| formula | symmetry | case | measured | method | remark | result |
|---|---|---|---|---|---|---|
| tetragonal TiSrO₃ | I4/mcm, tetragonal | point defect Pb(Ti), substitution level 1/8 | - | HSE06 | - | ΔE_sub 8.7 eV |
| CsTiTe2 | C2/c | - | - | sX-LDA | doubtful | electron effective mass m* 1.25 mₑ |
| V₆IrGe (vanadium iridium germanide) | Pm3̄, cubic | neutral point defect Va(Ir), 32-atom host supercell, chemical potentials taken from the elemental phases | - | rev-vdW-DF2 | doubtful: it includes the strain energy of another functional's geometry | defect formation enthalpy ΔHf 4.9 eV |
| Nb₅Te₄ (niobium telluride) | I4/m, tetragonal | point defect Pb(Nb) (12-fold site), substitution level 1/15 | - | r2SCAN | - | ΔE_sub 2.4 eV |
| A-type Y₂O₃ | - | point defect N(O) (6-fold site), substitution level 1/18 | undoped Y2O3 (Ia-3): band gap 5.6 eV (approximate) | PBEsol | - | calculated largest Eg near the Fermi energy 3.054 eV; calculated energy gap between occupied and unoccupied states 0.070 eV |
| Np₂Ni₂In intermetallic | P4/mbm, tetragonal | - | - | PBEsol | not the ground state | formation energy 0.2 eV atom⁻¹ |
| SrAs (strontium arsenide) | Immm, orthorhombic | (100) face, 9.1-Å-thick slab | - | PBEsol | - | electron affinity 2.8 eV |
| Cs2PbF6 | P-3m1 | - | - | B1WC | - | calculated largest Eg near the Fermi energy 5.549 eV; calculated energy gap between occupied and unoccupied states 5.549 eV |